According to r2SCAN, CsZn2In2F7 (space group R32) has an electron band mass of 0.70 mₑ.
At the r2SCAN+rVV10 level, C11H20N2O4 (space group P-1) shows an electron band mass of 1.20 mₑ.
At the r2SCAN level, DyPaMoO6 (space group P42nm) shows an electron band mass of 12.00 mₑ.
At the r2SCAN+rVV10 level, K3SbS4 (space group Cmc21) shows an electron band mass of 1.00 mₑ.
According to r2SCAN, La2SiO4Te (space group Pbcm) has an electron band mass of 5.00 mₑ.
At the r2SCAN+U level, K2MnFeCl6 (space group I4/m) shows an electron band mass of 1.30 mₑ.
At the r2SCAN+rVV10 level, Sr3Ca3SnS8 (space group R-3m) shows an electron band mass of 0.39 mₑ.
According to r2SCAN, Ac2IF5 (space group Immm) has an electron band mass of 0.39 mₑ.
According to r2SCAN+U, HfGeMoO6 (space group P42nm) has an electron band mass of 6.80 mₑ.
According to r2SCAN+rVV10, Ba2Sr2BiSbO (space group I4mm) has an electron band mass of 0.22 mₑ.
At the r2SCAN+rVV10 level, Ho2SiI2 (space group R-3m) shows an electron band mass of 0.31 mₑ.
According to r2SCAN+U+rVV10, TlVSbI6 (space group P312) has an electron band mass of 0.78 mₑ.
At the r2SCAN+U level, V4Mo2O13 (space group P1) shows an electron band mass of 5.40 mₑ.
According to r2SCAN, RuIn3 (space group P42/mnm) has an electron band mass of 1.20 mₑ.
At the r2SCAN level, Tl3DyAs2O6 (space group P-3m1) shows an electron band mass of 2.60 mₑ.
According to r2SCAN+rVV10, Tl2In2TeSe3 (space group Fmm2) has an electron band mass of 0.47 mₑ.
At the r2SCAN+U level, ZnNiGeO4 (space group Cmcm) shows an electron band mass of 0.30 mₑ.
According to r2SCAN, BiSc2SbO8 (space group Cmmm) has an electron band mass of 0.35 mₑ.
According to r2SCAN, Mg2Ti3O8 (space group C2/m) has an electron band mass of 1.80 mₑ.
According to r2SCAN+rVV10, Ag4BrCl2F (space group Pmn21) has an electron band mass of 0.36 mₑ.
At the r2SCAN+rVV10 level, Ag2BeBr4 (space group I-42m) shows an electron band mass of 0.32 mₑ.
At the r2SCAN+rVV10 level, K2ScHBr6 (space group P-1) shows an electron band mass of 6.40 mₑ.
According to r2SCAN, Zn2Sc2O5 (space group R3m) has an electron band mass of 0.78 mₑ.
At the r2SCAN level, Dy3CuGeS7 (space group P63) shows an electron band mass of 0.78 mₑ.
According to r2SCAN+rVV10, Sr2GaO3Br (space group P4/nmm) has an electron band mass of 0.39 mₑ.
At the r2SCAN level, BaCa2Ti2O7 (space group I4/mmm) shows an electron band mass of 0.69 mₑ.
At the r2SCAN+rVV10 level, MgCd2Te3 (space group Cc) shows an electron band mass of 0.15 mₑ.
According to r2SCAN+rVV10, NaSbBr4 (space group C2/c) has an electron band mass of 1.30 mₑ.
At the r2SCAN level, HoP5 (space group P21/m) shows an electron band mass of 0.49 mₑ.
According to r2SCAN, Ba3Ga4O9 (space group P-1) has an electron band mass of 0.39 mₑ.
At the r2SCAN level, LiVSeS (space group P-3m1) shows an electron band mass of 2.40 mₑ.
At the r2SCAN+rVV10 level, C28H22Cl4N2Pt (space group P-1) shows an electron band mass of 38.00 mₑ.